{"compound": "InGaTe₃", "system": "isolated sheet", "method": "HSE03", "remark": "doubtful", "electron affinity [eV]": 5.2}
{"compound": "Hf₂Ge", "space_group": "I4/mcm, No. 140", "system": "+2% biaxial strain in the (001) plane", "method": "r2SCAN", "density of states within about 0.2 eV of the Fermi level [states/eV per atom]": 0.358}
{"compound": "TaRuO4", "space_group": "Cmmm", "method": "PBEsol", "density of states within about 0.2 eV of the Fermi level [states/eV per atom]": 0.583, "spin polarisation near the Fermi level [%]": -46.07, "largest spin moment on one atom [μB]": 0.715}
{"compound": "CsLuS₂O₈", "space_group": "C2/m, No. 12", "system": "+1.5% biaxial strain in the (100) plane, other dimensions held", "method": "PBE", "mean distance to the nearest neighbour [Å]": 1.697, "shortest distance from Cs to its first shell of neighbours [Å]": 3.365, "longest distance from Cs to its first shell of neighbours [Å]": 3.691}
{"compound": "fcc Ni", "method": "WC", "magnetic moment [μB per atom]": 0.6, "lab value": "saturation moment per atom = 0.606 μB (fcc, 0 K)"}
{"compound": "YScGaN₃", "space_group": "P3m1, No. 156", "method": "PET-MAD-S 1.6 (machine-learned potential)", "shear modulus (Hill average) [GPa]": 83.81, "Young's modulus (Hill average) [GPa]": 218.8, "elastic constant C11 [GPa]": 345.3, "elastic constant C12 [GPa]": 135.1, "elastic constant C13 [GPa]": 87.05, "elastic constant C33 [GPa]": 376.0}
{"compound": "ZrMo₃Se₅Te₃", "space_group": "P3m1, No. 156", "method": "LDA", "calculated band gap [eV]": 0.0}
{"compound": "GeSi₆C₇", "space_group": "I-4m2, No. 119", "system": "-1% biaxial strain in the (100) plane", "method": "PBE", "volume [Å³ per atom]": 11}